Computed values

Within GGA-PBEsol, Ag$_2$Nb$_2$N$_3$F$_3$ in C2 is found to have a modulus of rigidity (Hill average) of 20.50 GPa, a Young's modulus (Voigt–Reuss–Hill average) of 57.84 GPa, a highest zone-center phonon frequency of the computed cell of 965.0 1/cm, a Poisson's ratio (Voigt–Reuss–Hill average) of 0.411, an aggregate compressional wave velocity V$_P$ of 4.554 km/s and a v$_t$ (polycrystal) of 1.773 km/s.

VCoSi in F-43m was studied in PET-OMat-S (machine-learned potential), where its aggregate compressional wave velocity V$_P$ equals 7.436 km/s, its v$_t$ (polycrystal) equals 4.082 km/s and its elastic Debye temperature θ$_D$ equals 572.2 K.

Substitutional P on the N site (PN) (site 1 of 3) in Ti$_8$CN$_7$ in Cmmm (7.14% P) was studied in WC, where its density of states within about 0.4 eV of the Fermi energy equals 0.407 states/eV per atom.

Within MACE-MPA-0 (machine-learned potential), the (001) surface of LiAlSi in P4/nmm (6.6 Å film) is found to have a surface energy σ of 0.4 J/m^2.